RPBE on rescaled rev-vdW-DF2 geometries predicts that interstitial hydrogen just below the ruthenium (0001) surface (most favorable subsurface site in the 2.15–4.3 Å depth range for the most weakly adsorbed atom at a coverage of 15.7 H atoms per nm² (9 per supercell), the rest left on the surface) (remark: the same calculation in rev-vdW-DF2 missed its lab check on pure metals) has a ΔE vs. H(ads) of 0.80 eV.
r2SCAN + Boltzmann transport with a constant mean free path predicts that orthorhombic ZrPdSb (space group Pnma, No. 62) (structure optimized with r2SCAN, axes chosen so that c > a > b) (remark: this method missed its lab check) has a nH(295 K) from the magnitude of the mean Hall coefficient of 0.804 ×10²² cm⁻³ and a Hall mobility per nm of mean free path at 295 K of 2.80 cm² V⁻¹ s⁻¹.
binary-encounter-Bethe (BEB) theory on Hartree-Fock orbitals with an ωB97M-V threshold predicts that gaseous GaH3(SMe2) (name: (dimethyl sulfide)trihydridogallium) (remark: not checked against measurements) has a ⟨σ_ion v⟩ for Maxwellian electrons at kT_e = 2 eV of 3.7e-16 m³/s, a ⟨σ_ion v⟩ for Maxwellian electrons at kT_e = 3 eV of 3e-15 m³/s, a ⟨σ_ion v⟩ for Maxwellian electrons at kT_e = 5 eV of 1.9e-14 m³/s and a ⟨σ_ion v⟩ for Maxwellian electrons at kT_e = 10 eV of 9.5e-14 m³/s.
DFT-r2SCAN predicts that an O atom (bonded to 1 In, 1 Ga and 1 Zn; 3.46 Å from the defect) at an O vacancy holding one H (charge +1; as H on metal; the missing O was bonded to 2 In and 1 Zn; nearest metals Zn at 1.9 Å, In at 2.1 Å, In at 2.3 Å, Ga at 3.2 Å and Ga at 3.3 Å) in amorphous InGaZnO4 cooled from the melt at 270 K/ps (remark: such values missed their lab check; a learned potential made the glass) has an oxygen-17 quadrupolar coupling C_Q of 4.46 MHz and a quadrupolar asymmetry of 0.04.
LAK with a full core hole on r2SCAN geometries predicts that an O atom (neighbours In at 2.10 Å (which has 5 O), In at 2.12 Å (5 O), In at 2.12 Å (5 O), In at 2.52 Å (6 O); 2.74 Å from the defect) at an O vacancy (charge +2; the missing O was bonded to 3 In and 1 Zn; nearest metals In at 2.3 Å, In at 2.4 Å, In at 2.4 Å, Zn at 2.7 Å and Ga at 3.6 Å) in amorphous indium gallium zinc oxide with an atomic ratio of In:Ga:Zn = 4:1:1 (1 eV broadening, energies calibrated against the measured ZnO peak) (remark: not checked against measurements; a learned potential made the glass; includes a lasting rearrangement of the glass) has a σ_peak (O K-edge absorption, 1st of 3 peaks) of 0.89 Mb, an absolute height of the 2nd of 3 peaks in the oxygen K-edge absorption spectrum of 0.59 Mb and an O K-edge absorption cross section at the 3rd of 3 peaks of 0.53 Mb.
r2SCAN+rVV10 gives 1-dimethylamino-2-methyl-2-propanol adsorbed on α-cristobalite SiO2(101) with 4.9 single silanols per nm² (non-dissociative adsorption, θ = 0.61 nm⁻²) a deformation energy of the surface of 0.56 eV, an adsorbate deformation energy of 0.11 eV, an interaction energy between the deformed adsorbate and the deformed surface of -2.00 eV and a non-local dispersion part of the adsorption energy of -0.36 eV.
transition-state theory on HSE06-D3(BJ)//r2SCAN+rVV10 gives the reaction SiH3CH3(g) → SiH2CH3* + H* (dissociative adsorption; SiH2CH3 goes to the C atom and H to the Si atom) at an atom of a step's edge and a top atom bonded to it (bare C and bare Si) on stepped 4H-SiC(0001) surface with bilayer steps, H-terminated except at the reaction site (2.62 nm² slab cell) (remark: r2SCAN+rVV10 missed its lab check on barriers) a log10(rate/s⁻¹) per free site from the gas at 1 Torr, 1100 °C of 3.3, a log10(rate/s⁻¹) per free site from the gas at 1 Torr, 1350 °C of 3.1, a log10(rate/s⁻¹) per free site from the gas at 1 Torr, 1600 °C of 3.0, a log10 k (s⁻¹) for barrier crossing from the adsorbed state, 1100 °C of 11.1, a log10 k (s⁻¹) for barrier crossing from the adsorbed state, 1350 °C of 11.2 and a log10 k (s⁻¹) for barrier crossing from the adsorbed state, 1600 °C of 11.2.
r2SCAN+rVV10//rev-vdW-DF2 gives SiH2* → SiH* + H* on the Sc/Si-terminated ScSi(010) surface (lattice constants c < a < b) (remark: the same calculation in rev-vdW-DF2 missed its lab check; the program warned about an electronic state; the barrier may be too low, as DFT didn't follow the whole path) a reaction barrier measured from the adsorbed reactant of 0.22 eV.
DFT-HSE06 gives C on Si's site next to interstitial C in diamond cubic Si (space group Fd-3m) (in its lowest form at each charge) (remark: the spin is unsure) a lowest principal elastic dipole moment at charge 0 (positive sign: defect expands the lattice) of -9.1 eV, a middle principal value of the elastic dipole tensor Pij at q = 0 (positive = expands the crystal) of -9.1 eV and an elastic dipole tensor, max. principal value (q = 0, > 0 for expansion) of 5.8 eV.
rev-vdW-DF2 gives an ordered monolayer of the phosphonic acid C6H7O3P (R-PO(OH)2 → RPO3H* + ½ H2, R = phenyl) on clean copper (100) surface (grafting density 3.94 molecules/nm², 2 per simulation cell) (remark: this kind of calculation missed its lab check) a monolayer thickness (top atom of the uncoated surface to top atom of the molecules, excluding H) of 7.0 Å.
RPBE gives interstitial C at the coincidence interface of Al-terminated θ-CuAl2(001) with TiN(001) (one solute atom per 0.72 nm², matched at 1:4 surface cells, rotated by 0°, TiN strained by 0.3% and 0.3%) (remark: the same calculation in r2SCAN missed its lab check; an idealized interface, with no sites tried inside the TiN) a Rice-Wang ΔW_sep per solute, solute retained on the cleaved CuAl2 surface (< 0 embrittling) of -0.14 eV.
r2SCAN-D4//ωB97X-D3(BJ) gives the gas-phase ion-pair formation e⁻ + GaHEt2 → GaHEt⁺ + C2H5⁻ + e⁻ (remark: not checked against measurements) a 0 K thermochemical threshold energy of 9.59 eV.
DFT-r2SCAN gives tungsten at the Σ11 (113)[1-10] symmetric tilt boundary of body-centered cubic Mo (substitutional at a Mo site 3.1 Å from the GB plane, one solute per 0.99 nm²) (remark: this method missed its lab check) a segregation energy from substitutional solution in bulk molybdenum (negative when the solute is bound) of 0.01 eV.
rev-vdW-DF2 on r2SCAN+rVV10 geometries gives single W atom on freestanding 1T-SnS2 monolayer with one S vacancy in the top S layer (remark: not checked against measurements; may not be converged; a trap on the path costs more to leave; from below, a trap on the path costs more to leave) a penetration barrier from above, relative to the landing site of 0.41 eV and a bottom-to-top penetration barrier (Eb) from the as-landed adsorbed state of 0.13 eV.
DD-r2SCAN + one-dimensional multiphonon theory with HSE06 coupling predicts that a tantalum-on-hafnium substitution in ferroelectric orthorhombic hafnium dioxide (total magnetic moment 0 μB for q = +1 and 1 μB for q = 0) (remark: other routes probably dominate; near or past the s-wave limit, so it only shows fast capture; such values missed their lab check badly, and real capture can be far faster) has a direct multiphonon electron capture cross-section at 300 K, charge state +1 of 3.4e-16 cm².
DFT-PBEsol gives Cl substituting for Al at the coincidence interface of Al3Sc(111) with Ti-terminated TiN(111) (interfacial solute density of one atom per 0.87 nm², 1:4 surface cells in coincidence at 0°, TiN side strained by -3.4% and -3.4%) (remark: the same calculation in r2SCAN missed its lab check; an idealized interface, with no sites tried inside the TiN; the conductor would break within itself first) a Rice-Wang ΔW_sep per solute, solute retained on the cleaved TiN surface (< 0 embrittling) of -3.18 eV.
PBEsol with a finer k-mesh on r2SCAN+rVV10 geometries gives a shorted capacitor of wurtzite AlN (0001) between N-ended WN(0001) electrodes (8 cation planes thick, NiAs-type WN strained to fit the film, abrupt single-domain model) (remark: the same calculation in HSE06 missed its lab check; an electrode reconstructed; sensitive to spin) an n-type SBH (polarization away from the interface) of 3.41 eV, an n-type Schottky barrier with polarisation pointing towards the interface of 3.49 eV, a p-type Schottky barrier with polarisation pointing away from the interface of 0.81 eV and a φBp at the interface where P points from the film into the electrode of 0.73 eV.
DFT-PBEsol gives BaCeO3 crystallized in a perovskite lattice (space group 62 (Pnma), zero applied stress, pseudo-cubic basis with c ≥ b ≥ a) (remark: not checked against measurements) an average inter-octahedral bond angle at the shared anions of 154.6 °.
LAK on r2SCAN geometries predicts that an H atom (of a hydroxyl; nearest O at 1.017 and 1.59 Å; its O has Zn at 1.91 Å (which has 4 O), Zn at 2.03 Å (4 O), In at 2.28 Å (6 O)) at interstitial H (charge -1; as a hydroxyl; nearest metals Zn at 2.4 Å, In at 2.5 Å, Zn at 2.7 Å, Zn at 2.7 Å and In at 2.9 Å) in amorphous indium gallium zinc oxide with an atomic ratio of In:Ga:Zn = 2:1:2 (remark: such values missed their lab check, which had only other elements; a learned potential made the glass; metals trap two of the electrons, and in HSE06 such forms are almost never as stable as charge +1; includes a lasting rearrangement of the glass) has a ²H QCC (C_Q) of 0.156 MHz and a quadrupolar asymmetry of 0.13.
ωB97M-V//ωB97X-D3(BJ) predicts that gaseous RuCl(CO)⁺ (cation of: carbonylchlororuthenium) has a multiplicity of the most stable spin state of 3.
r2SCAN-D4//ωB97X-D3(BJ) predicts that the gas-phase dissociative electron attachment e⁻ + AlMe2(dmae) → AlMe(dmae)⁻ + CH3 (dmae: 2-dimethylaminoethoxo) (remark: not checked against measurements) has a 0 K thermochemical threshold energy of 3.19 eV.
RPBE gives a single Ru adatom on Nb(100) (remark: the same calculation in r2SCAN+rVV10 missed its lab check on barriers) a surface migration energy by the hopping mechanism, easiest direction of 1.486 eV and an adatom–substrate atom exchange barrier of 1.756 eV.
ωB97M-V/SMD//B3LYP-D4 predicts that the aqueous etching reaction in which HF acts with ethanoic acid to split the Si–N bond of Si(NHSiH3)2(OH)-NHSiH3 (a model cluster for Si3N4) (3 more waters included explicitly, 1 mol dm⁻³ etchant with its components already associated, proceeds associatively) (remark: this method missed its lab check) has a Gibbs energy change ΔG for forming the prereaction complex from the separated reactants at 25 °C of 22.8 kJ mol⁻¹, an activation free energy from the separated reactants to the first transition state (Si–F bond formation) at 25 °C of 32.2 kJ mol⁻¹, a free energy ΔG of the reaction intermediate referenced to infinitely separated reactants (adduct, 25 °C) of -11.3 kJ mol⁻¹, a Gibbs energy of the Si–N cleavage transition state (TS2) at 25 °C measured from the reactants at infinite separation of -9.5 kJ mol⁻¹ and a ΔG(separated reactants → product complex) at 25 °C of -27.3 kJ mol⁻¹.
a collision-limit estimate on PBE0-D3(BJ) gives the gas-phase reaction AuMe(CO) → AuMe + CO (remark: not checked against measurements) a log10 k∞ (s⁻¹), upper bound, 200 °C of 0.9, a log10 k∞ (s⁻¹), upper bound, 300 °C of 3.8 and a log10 k∞ (s⁻¹), upper bound, 400 °C of 5.8.